Computed values

| Crystal | Symmetry | Method | Result |
|---|---|---|---|
| Sr2CuTeS5 | Cmc2_1 | DFT (r2SCAN) | theoretical density 4.16 g/cm³ |
| C6H8MnN8O4 | Pnnm | hybrid DFT (HSE06) | calculated VBM–CBM gap 3.50 eV |
| CsVF6 | R-3m | DFT (r2SCAN) | V–F nearest-neighbor distance 1.78 angstrom; Cs–F nearest-neighbor distance 3.22 angstrom |
| Ca2Ir2In3 | C2/m | DFT (r2SCAN) | D(E_F) with spin-orbit interaction 0.46 per eV per atom |
| Mg14ZrMn | Amm2 | DFT (r2SCAN) | E_f 0.04 eV/atom |
| AgNiSnS4 | Imma | DFT (r2SCAN) | E_f -0.38 eV/atom |
| KCo(CO3)(PO4) | P-1 | r²SCAN+U | electron effective mass m_e* (4° off the b-axis) 0.53 m_e; electron effective mass along a direction 7° from [100] 8.1 m_e |
| Hf2TiIn3 | Cmmm | DFT (r2SCAN) | average Bader charge of Hf 0.79 e; average Bader charge of Ti 0.85 e; average Bader charge of In -0.81 e |
| Ni(NH3)4(SCN)2 | C2/m | r²SCAN+rVV10 | H 1s PDOS per atom integrated over occupied states 0.5; centroid of the occupied H 1s PDOS (E_VBM = 0) -7.43 eV; S 3p PDOS per atom integrated over occupied states 4.4; centroid of the occupied S 3p PDOS (E_VBM = 0) -2.53 eV |
| EuPdIn4 | Cmcm | DFT (r2SCAN) | N_5d(E_F) of Eu in states/(eV·Eu atom) 0.37; N_4f(E_F) of Eu in states/(eV·Eu atom) 0.49; N_4d(E_F) of Pd in states/(eV·Pd atom) 0.15; N_5s(E_F) of In in states/(eV·In atom) 0.065; N_5p(E_F) of In in states/(eV·In atom) 0.26 |
| MgCo4B4 | P4_2/nmc | DFT (r2SCAN) | reflectance at a wavelength of 450 nm 57 %; reflectance at a wavelength of 550 nm 56 %; reflectance at a wavelength of 633 nm 58 %; reflectance at a wavelength of 650 nm 58 % |
| BaCrO4 | Cmcm | DFT (r2SCAN) | Pugh's ductility index (B/G) 3.07; speed of sound (longitudinal) 4.02 km/s; transverse sound velocity 1.91 km/s; v_m 2.15 km/s; Debye temperature 245 K; minimum lattice thermal conductivity κ_min 0.64 W/(m·K) |
| BiInS2 | P21/m | r²SCAN+rVV10 | average Bader volume of Bi 35.0 Å3; average Bader volume of In 15.3 Å3; average Bader volume of S 27.6 Å3 |
| YZrTe3 | C2/m | r²SCAN+rVV10 | DOS(E_F) 0.50 per eV per atom |
| C7H7NO3 | P-1 | r²SCAN+rVV10 | effective mass of holes at 6° to the c-axis 6.8 m_e; hole eff. mass (9° from bc-plane normal) 20 m_e; hole mass 12° off the (010) normal 40 m_e |
| FeV3O8 | Cm | r²SCAN+U | ΔE to next VB (same spin) 0.39 eV |